compound, case, method, remark, result
"Ge(100)-(2×1), with one OH and one H on each dimer, and every OH on the same side of the row", "band of the skeletal bend at Hf bonded to three N and O (mixed with the motion of the slab's own bonds; Hf-O stretch of O bonded to Ge and Hf; one mode per cell) at the reacting site after the step O-H* + Hf(NEtMe)4 → O-Hf(NEtMe)3* + HNEtMe, 1.3 nm² cell", rev-vdW-DF2, not checked against measurements; the product may have lower forms, "infrared intensity (per cell, field normal to the surface) 1.9 km/mol"
clean Si(001)-2×1, "band of the bend of SiH bonded to two Cl and Ge (the higher in wavenumber of 2 such; one mode per cell) at the reacting site after the step SiH2Cl2(g) → SiHCl2* + H* (at the two atoms of one dimer (bare Si and bare Ge)), 2.4 nm² cell", DFT (PBEsol), "not checked against measurements; the product may have lower forms; rough, from few k-points", "infrared intensity (per cell, summed over both in-plane directions) 48 km/mol"
"hydroxylated α-cristobalite SiO₂(101) (single silanols, 4.9 OH/nm²)", "band of the Si-O stretch of OH bonded to Mo and Si (mixed with the motion of the slab's own bonds; one mode per cell) at the reacting site after the step Mo(CO)6 → Mo(CO)5* + CO, slab model with a cell area of 1.6 nm²", r2SCAN+rVV10, not checked against measurements; the product may have lower forms, "infrared intensity (per cell, field normal to the surface) 130 km/mol"
β-Si₃N₄(0001) functionalized with NH₂ at 6.0/nm² and NH at 6.0/nm², "band of the wag of NH2 bonded to two Si (one mode per cell) at the reacting site after the step N-H* + MoF6 → N-MoF5* + HF, slab model with a cell area of 1.5 nm²", rev-vdW-DF2, not checked against measurements; the product may have lower forms, "infrared intensity (per cell, field normal to the surface) 8.9 km/mol"